Calculated properties

With DFT-LDA, we obtain for HfZrTiMnAl₃ in P3m1 a net magnetic moment of 0.22 μB per atom.

Calculations on CrFe4Pt in F-43m with r²SCAN+rVV10 yield a net magnetic moment of 2.54 μB per atom.

Calculations on Mn4Al3Si in P4/mmm (+2.25% biaxial strain in the (001) plane) with PBEsol+SOC yield a net magnetic moment of 0.77 μB per atom.

Calculations on AlB2-type chromium diboride with vdW-DF2 yield a net magnetic moment of 0.54 μB per atom.

With WC, we obtain for Rh2Fe3 in I4/mmm a net magnetic moment of 2.21 μB per atom. Experiment gives Fe0.6Rh0.4 (alloy) a saturation moment per atom of 2.26 μB (0 K).

With GGA-PBEsol, we obtain for SrMoF₆ in I4/m (+2% uniaxial strain along [110], other dimensions held) a net magnetic moment of 0.25 μB per atom.

Calculations on Fe₂AlGe in P4/mmm with GGA-PBEsol yield a net magnetic moment of 0.05 μB per atom.

With PBEsol+SOC, we obtain for La₂FeZnO₆ in R3̄ (at 5 GPa) a net magnetic moment of 0.20 μB per atom.

With mTASK, we obtain for CrFeF₆ in R3̄ (remark: not the ground state) a net magnetic moment of 1.00 μB per atom.

Calculations on Mn5NiSn2N2 in I4/mmm with WC yield a net magnetic moment of 1.48 μB per atom.

With PBEsol+SOC, we obtain for Cu₂CoI₄ in I4̄2m a net magnetic moment of 0.00 μB per atom.

Calculations on Co₂RuSn in Fm3̄m with GGA-PBEsol yield a net magnetic moment of 1.01 μB per atom.